When O at the asymmetric 52.2° grain boundary (3 -4 0)/(2 -11 10) (Σ75) in fcc Ir (lowest arrangement found, 5.41 solute atoms per nm²) is calculated with PBEsol+SOC + Landauer transport (remark: the same calculation in r2SCAN missed its lab check on pure metals' clean boundaries; the solute changed the boundary's structure; a lower structure may exist), the segregation-induced change in GB specific resistance is 0.119 fΩ m², the specific resistance is 0.731 fΩ m², the average reflection probability R for electrons incident from the (3 -4 0) grain is 58.8 %, the average reflection probability R for electrons incident from the (2 -11 10) grain is 58.3 % and the area-normalized Landauer conductance is 0.8012 ×10¹⁵ S/m².